Compound & System & Method & Remark & Result \\
\hline
CH3NH2_ads → CH3NH_ads + H_ads on aluminum-terminated NiAl(100) & - & optB88-vdW//rev-vdW-DF2 & the same calculation in rev-vdW-DF2 missed its lab check & reaction barrier measured from the adsorbed reactant 0.80 eV; transition-state energy referenced to the vapor-phase reactant -0.69 eV \\
the reaction NHNH* → NHN* + H* on Rh(100) & - & optB88-vdW//rev-vdW-DF2 & the same calculation in rev-vdW-DF2 missed its lab check & reaction barrier measured from the adsorbed reactant 1.18 eV; transition-state energy referenced to the vapor-phase reactant -1.87 eV \\
splitting of surface-bound AlCl3 into adsorbed AlCl2 and one chlorine adatom on the aluminum-terminated (110) face of Al3Ti precovered with 15.0 fluorine atoms per square nanometer & slab cell with a surface area of 1.4 nm² & r2SCAN+rVV10//rev-vdW-DF2 & the same calculation in rev-vdW-DF2 missed its lab check on clean surfaces' barriers; the surface itself rearranges; the layer rearranges into a lower form than its reference; an adsorbed state may be short-lived; the saddle has no imaginary mode on a rigid slab; counts from the reactant's rearranged layer; may include a further rebuilding of the surface & reaction barrier measured from the adsorbed reactant 0.76 eV \\
surface reaction CHCCH_ads → CHCC_ads + H_ads on RuAl(110), Al/Ru termination & - & rev-vdW-DF2 & this method missed its lab check & reaction barrier measured from the adsorbed reactant 0.60 eV \\
bond cleavage in adsorbed CHCHCHC yielding CCHCHC* + H* on the Mo/Si termination of tetragonal MoSi2(110) & - & optB88-vdW//rev-vdW-DF2 & the same calculation in rev-vdW-DF2 missed its lab check & reaction barrier measured from the adsorbed reactant 0.85 eV \\
the reaction Ir(EtCp)(cod)* → Ir(cyclo[C(CHCH3)CHCHCHCH])(cod)* + H* on Ir(211) precovered with 7.7 CO per nm² & 1.82 nm² cell, cod: 1,5-cyclooctadiene & rev-vdW-DF2 & this method missed its lab check on clean surfaces' barriers & reaction barrier measured from the adsorbed reactant 0.61 eV \\
reaction MoCp(CO)2(NO)* → Mo(CO)2(NO)* + (Cp)* on Mo(110) precovered with 4.6 NH per nm² & slab cell with a surface area of 1.75 nm² & r2SCAN+rVV10//rev-vdW-DF2 & the same calculation in rev-vdW-DF2 missed its lab check on clean surfaces' barriers; an adsorbed state may be short-lived; the barrier may be far too high, as the path may not begin at the reactant's lowest pose; DFT didn't follow the whole path & reaction barrier measured from the adsorbed reactant 2.82 eV \\
surface reaction CH3C(CH)OH_ads → CH3C(CH)O_ads + H_ads on CoSi2(110), Co/Si termination & - & RPBE//rev-vdW-DF2 & - & reaction barrier measured from the adsorbed reactant 0.47 eV \\
reaction CoCp2* → Co(Cp)* + (Cp)* on Co/Si-terminated CoSi(100) precovered with 6.4 Cl per nm² & slab cell with a surface area of 1.56 nm² & optB88-vdW//rev-vdW-DF2 & the same calculation in rev-vdW-DF2 missed its lab check on clean surfaces' barriers; includes a transfer of charge that depends on the cell, and is probably overstated; DFT didn't follow the whole path & reaction barrier measured from the adsorbed reactant 2.33 eV \\
the reaction Rh(CH2CHCH2)(CO)2* → Rh(CH2CCH2)(CO)2* + H* on Si-terminated MnP-type RhSi(011) (axes b < a < c) precovered with 7.6 Cl per nm² & 1.58 nm² cell & optB88-vdW//rev-vdW-DF2 & the same calculation in rev-vdW-DF2 missed its lab check on clean surfaces' barriers; the layer rearranges into a higher form than its reference, and a lower one may exist; the barrier may be too low, as DFT didn't follow the whole path & reaction barrier measured from the adsorbed reactant 1.07 eV; transition-state energy referenced to the vapor-phase reactant -0.01 eV; TS energy shift, covered minus clean surface, gas-referenced 0.91 eV \\
Si2Cl6* scission to SiCl2SiCl3* + Cl* over Ni-terminated δ-phase Ni2Si (100) (lattice axes b < a < c) carrying 1.9 preadsorbed CH2CHCH2 per nm² & slab cell with a surface area of 1.05 nm² & r2SCAN+rVV10//rev-vdW-DF2 & the same calculation in rev-vdW-DF2 missed its lab check on clean surfaces' barriers; the saddle is mainly another motion than the bond's breaking & reaction barrier measured from the adsorbed reactant 0.27 eV \\
HCOOH* → HCOO* + H* on Ru(0001) precovered with 11.8 F/nm² & slab cell with a surface area of 1.02 nm² & rev-vdW-DF2 & this method missed its lab check on clean surfaces' barriers & reaction barrier measured from the adsorbed reactant 1.71 eV; reverse Ea relative to isolated adsorbed products 0.73 eV; transition-state energy referenced to the vapor-phase reactant 0.37 eV; TS energy shift, covered minus clean surface, gas-referenced 0.89 eV \\
iodine loss from adsorbed SiICH2CHCH2 (SiICH2CHCH2* → SiCH2CHCH2* + I*) on the Ni/Si-terminated NiSi(010) slab with bulk axes b < a < c & - & RPBE//rev-vdW-DF2 & - & reaction barrier measured from the adsorbed reactant 0.20 eV \\
surface reaction CH2N(CH)CH2_ads → CH2NCH2_ads + CH_ads over Pt(111) & - & rev-vdW-DF2 & this method missed its lab check & reaction barrier measured from the adsorbed reactant 0.77 eV \\
fragmentation of adsorbed SiH3CH3 into adsorbed SiH2CH3 and one hydrogen adatom on the Si-terminated (111) face of C54 TiSi2 precovered with titanium at an areal density of 17.6 atoms/nm² & slab cell with a surface area of 1.36 nm² & RPBE//rev-vdW-DF2 & the program warned about an electronic state; an adsorbed state may be short-lived; it may split as it lands & reaction barrier measured from the adsorbed reactant 0.03 eV \\
reaction AlH3(N(CH3)3)* → AlH2(N(CH3)3)* + H* on Al-terminated θ-CuAl2(001) precovered with 1.1 iPr-amd per nm² & 1.83 nm² cell, iPr-amd: N,N'-diisopropylacetamidinate & rev-vdW-DF2 & this method missed its lab check on clean surfaces' barriers; the saddle is mainly another motion than the bond's breaking & reaction barrier measured from the adsorbed reactant 0.60 eV; transition-state energy referenced to the vapor-phase reactant -0.83 eV \\
step COOH* → CO* + OH* on the (001) surface of η2-CuAl (b < c < a) with Al/Cu termination & - & r2SCAN+rVV10//rev-vdW-DF2 & the same calculation in rev-vdW-DF2 missed its lab check & reaction barrier measured from the adsorbed reactant 0.70 eV \\
the reaction Al(iPr-amd)(CH3)2* → Al(CH3)2* + iPr-amd* on Al-terminated Ni2Al3(10-11) & iPr-amd: N,N'-diisopropylacetamidinate & r2SCAN+rVV10//rev-vdW-DF2 & the same calculation in rev-vdW-DF2 missed its lab check; the saddle has no imaginary mode on a rigid slab; the barrier may be far too high, as the path may not begin at the reactant's lowest pose; the saddle is mainly another motion than the bond's breaking & reaction barrier measured from the adsorbed reactant 0.57 eV; transition-state energy referenced to the vapor-phase reactant -1.29 eV \\
reaction Si2Cl6* → 2 SiCl3* on Si-terminated NbSi2(10-12) precovered with 3.3 N(CH3)2 per nm² & slab cell with a surface area of 1.53 nm² & rev-vdW-DF2 & this method missed its lab check on clean surfaces' barriers; an adsorbed state may be short-lived; the surface itself rearranges; the layer rearranges into a higher form than its reference, and a lower one may exist; the search may have missed a lower arrangement of the layer; a lower path, on which other bonds change too, may exist; only an estimate, as no saddle converged & reaction barrier measured from the adsorbed reactant 1.90 eV \\
reaction Ti(N(CH3)2)2Cl2* → Ti(N(CH3)2)2Cl* + Cl* on Al-terminated γ-TiAl(110) precovered with 3.7 N(CH3)2 per nm² & slab cell with a surface area of 1.37 nm² & rev-vdW-DF2 & this method missed its lab check on clean surfaces' barriers; the program warned about an electronic state; the layer rearranges into a higher form than its reference, and a lower one may exist & reaction barrier measured from the adsorbed reactant 1.37 eV; transition-state energy referenced to the vapor-phase reactant 0.78 eV \\
SiI4_ads → SiI3_ads + I_ads on silicon-terminated Mo5Si3(110) & - & optB88-vdW//rev-vdW-DF2 & the same calculation in rev-vdW-DF2 missed its lab check; the barrier may be too low, as DFT didn't follow the whole path; it probably has a faster way to split & reaction barrier measured from the adsorbed reactant 0.28 eV; transition-state energy referenced to the vapor-phase reactant -2.40 eV \\
the reaction SiFI3* → SiFI2* + I* on Si-terminated ZrSi2(021) (axes c < a < b) & - & RPBE//rev-vdW-DF2 & the saddle is mainly another motion than the bond's breaking; the reactant is unbound in this method, so this means little & reaction barrier measured from the adsorbed reactant 0.14 eV \\
dissociation of adsorbed CH2CH into adsorbed C2H2 and H on Al/Rh-terminated RhAl(110) with 15.8 preadsorbed Al atoms per nm² & slab cell with a surface area of 1.01 nm² & rev-vdW-DF2 & this method missed its lab check on clean surfaces' barriers; the surface itself rearranges & reaction barrier measured from the adsorbed reactant 0.94 eV; reverse Ea relative to isolated adsorbed products 0.70 eV \\
AlCl3* dissociation to AlCl2* + Cl* on the (110) face of Al-terminated Al3Ta carrying 8.6 CH3O per nm² & slab cell with a surface area of 1.4 nm² & optB88-vdW//rev-vdW-DF2 & the same calculation in rev-vdW-DF2 missed its lab check on clean surfaces' barriers; the surface itself rearranges; the layer rearranges into a lower form than its reference; it may split as it lands; the saddle has no imaginary mode on a rigid slab; counts from the reactant's rearranged layer; the top may be too high, as its layer is in a higher form than the reactant's & reaction barrier measured from the adsorbed reactant 1.71 eV \\
the reaction Al(N(CH3)2)2(Cp)* → Al(N(CH3)2)(Cp)* + N(CH3)2* on Al/Ir-terminated IrAl(110) & - & optB88-vdW//rev-vdW-DF2 & the same calculation in rev-vdW-DF2 missed its lab check; an adsorbate's ring lies on the surface, and has nearly left its metal & reaction barrier measured from the adsorbed reactant 1.13 eV \\